formula	symmetry	case	theory	remark	result
α-CaAlF5	C2/c	Pb substituting for Al, 1 in 4	DFT-PBEsol	-	total magnetic moment per cell 1 Bohr magnetons; maximum local spin moment 0.304 Bohr magnetons
MgCdSSe	P3m1, no. 156	neutral missing magnesium atom, 36-atom cell	rev-vdW-DF2	doubtful	total magnetic moment per cell 0.197 Bohr magnetons; maximum local spin moment 0.024 Bohr magnetons
TiSnS₃Se	P3m1, no. 156	nitrogen substituting for sulfur (site 1 of 3), under +1.6% of biaxial strain in the (0001) plane, 1 in 12	PBE+D3(BJ)	doubtful	total magnetic moment per cell 0.312 Bohr magnetons; maximum local spin moment 0.181 Bohr magnetons
Li₂ZrTeO₆	R3, no. 146	niobium substituting for tellurium, 1 in 4	mBJ	-	total magnetic moment per cell 1 Bohr magnetons; maximum local spin moment 0.305 Bohr magnetons
GaAl₂As₃	P3m1, no. 156	neutral missing gallium atom, under +1% of biaxial strain in the (0001) plane ({111} on the underlying cubic axes), 54-atom cell	DFT-PBEsol	doubtful	total magnetic moment per cell 0.500 Bohr magnetons; maximum local spin moment 0.050 Bohr magnetons
YScF₆	Fm3̄m, no. 225	titanium substituting for yttrium, 1 in 4	mBJ	-	total magnetic moment per cell 1 Bohr magnetons; maximum local spin moment 0.919 Bohr magnetons
ReNCl₄	I4, no. 79	tungsten substituting for rhenium, 1 in 4	rev-vdW-DF2	-	total magnetic moment per cell 1 Bohr magnetons; maximum local spin moment 0.242 Bohr magnetons
BN	-	germanium substituting for nitrogen in a sheet, 1 in 16	DFT-PBEsol	-	total magnetic moment per cell 1 Bohr magnetons; maximum local spin moment 0.191 Bohr magnetons
CdZnSSe	P3m1, no. 156	phosphorus substituting for sulfur, 1 in 9	DFT-PBEsol	doubtful	total magnetic moment per cell 0.498 Bohr magnetons; maximum local spin moment 0.093 Bohr magnetons
Cd4S3Se	Pmm2	Mn substituting for Cd (next to 4 S), 1 in 16	r2SCAN+rVV10	-	total magnetic moment per cell 5 Bohr magnetons; maximum local spin moment 4.241 Bohr magnetons
zinc-blende InAs	F4̄3m, no. 216	neutral indium on the arsenic site, 32-atom cell	DFT-PBE	doubtful: the moment doesn't fit the electron count, so bands are partly filled on this k-mesh	total magnetic moment per cell 0.960 Bohr magnetons; maximum local spin moment 0.122 Bohr magnetons
anatase-type ZrO₂	-	niobium substituting for zirconium, 1 in 10	DFT-PBEsol	-	total magnetic moment per cell 0.926 Bohr magnetons; maximum local spin moment 0.336 Bohr magnetons
α-MgH₂	P4₂/mnm, no. 136	indium substituting for magnesium, 1 in 16	WC	doubtful	total magnetic moment per cell 0.068 Bohr magnetons; maximum local spin moment 0.013 Bohr magnetons
SnGe₃Si₂N₈	Pm, no. 6	aluminum substituting for germanium (site 1 of 3), 1 in 6	PBEsol+U	doubtful: the moment doesn't fit the electron count, so bands are partly filled on this k-mesh	total magnetic moment per cell 0.638 Bohr magnetons; maximum local spin moment 0.178 Bohr magnetons
InGaZnO₄	R3m, no. 160	nitrogen substituting for oxygen (next to 1 Ga and 3 In), 1 in 16	DFT-PBE	-	total magnetic moment per cell 1 Bohr magnetons; maximum local spin moment 0.378 Bohr magnetons
Ca3WO6	P21/c	Cl substituting for O (site 3 of 3), 8.33% Cl	DFT-PBEsol	-	total magnetic moment per cell 0.959 Bohr magnetons; maximum local spin moment 0.519 Bohr magnetons
ordered CdS₀.₅Se₀.₅	Pm, no. 6	bismuth substituting for selenium (site 2 of 4), 1 in 8	DFT (r2SCAN)	doubtful	total magnetic moment per cell 0.333 Bohr magnetons; maximum local spin moment 0.076 Bohr magnetons
grattarolaite (Fe3PO7)	R3m	neutral Cu interstitial, 33-atom cell	PBE+U	not the ground state	total magnetic moment per cell 44 Bohr magnetons; maximum local spin moment 4.261 Bohr magnetons
LaOH	P4/nmm	N substituting for O, 6.25% N	PBE+D4	-	total magnetic moment per cell 1 Bohr magnetons; maximum local spin moment 0.726 Bohr magnetons
MgCd₂ZnTe₄	Amm2, no. 38	bismuth substituting for tellurium (next to 2 Cd, 1 Mg and 1 Zn), 1 in 16	hybrid DFT (HSE06)	doubtful	total magnetic moment per cell 1 Bohr magnetons
MnSnO3	R3c	Bi substituting for Sn, 1 in 8	DFT (r2SCAN)	-	total magnetic moment per cell 0.979 Bohr magnetons; maximum local spin moment 4.077 Bohr magnetons
LiNbO₃	C2/m, no. 12	cobalt substituting for lithium, 1 in 6	DFT-PBE	-	total magnetic moment per cell 2 Bohr magnetons; maximum local spin moment 2.058 Bohr magnetons
TiSi₅C₆	P3m1, no. 156	indium substituting for titanium, 1 in 4	SCAN	doubtful: the moment doesn't fit the electron count, so bands are partly filled on this k-mesh	total magnetic moment per cell 0.808 Bohr magnetons; maximum local spin moment 0.109 Bohr magnetons
perovskite KMgF₃	-	neutral missing magnesium atom, 40-atom cell	DFT-PBE	-	total magnetic moment per cell 2 Bohr magnetons; maximum local spin moment 0.217 Bohr magnetons
HgSnCO	R3m, no. 160	neutral missing mercury atom, 64-atom cell	DFT (r2SCAN)	doubtful: the moment doesn't fit the electron count, so bands are partly filled on this k-mesh	total magnetic moment per cell 1.5 Bohr magnetons; maximum local spin moment 0.570 Bohr magnetons
beta-Si₃N₄	-	neutral interstitial nitrogen, 28-atom cell	PBE+D3(BJ)	-	total magnetic moment per cell 1 Bohr magnetons; maximum local spin moment 0.291 Bohr magnetons
ordered Mg₀.₂Zn₀.₈O	Imm2, no. 44	iron substituting for zinc (site 2 of 2), 25% Fe	DFT-PBE	doubtful: the moment doesn't fit the electron count, so bands are partly filled on this k-mesh	total magnetic moment per cell 4.178 Bohr magnetons; maximum local spin moment 3.473 Bohr magnetons
TiNI	-	sulfur substituting for nitrogen in a sheet, 1 in 8	DFT (LDA)	doubtful	total magnetic moment per cell 0.000 Bohr magnetons; maximum local spin moment 0.000 Bohr magnetons
ordered MgS₀.₅Se₀.₅	P4̄m2, no. 115	neutral missing magnesium atom, 32-atom cell	DFT-PBEsol	-	total magnetic moment per cell 2 Bohr magnetons; maximum local spin moment 0.280 Bohr magnetons
ScGa₃O₆	Cm, no. 8	neutral missing gallium atom (site 2 of 3), 30-atom cell	DFT-PBE	-	total magnetic moment per cell 3 Bohr magnetons; maximum local spin moment 0.384 Bohr magnetons
In6AlAs7	I-4m2	neutral As vacancy (site 2 of 4), 28-atom cell	DFT-PBEsol	doubtful	total magnetic moment per cell 0.394 Bohr magnetons; maximum local spin moment 0.024 Bohr magnetons
beta-Ge3N4	P63/m	neutral Ge-on-N antisite (site 2 of 2), 28-atom cell	DFT (LDA)	doubtful	total magnetic moment per cell 0.500 Bohr magnetons; maximum local spin moment 0.376 Bohr magnetons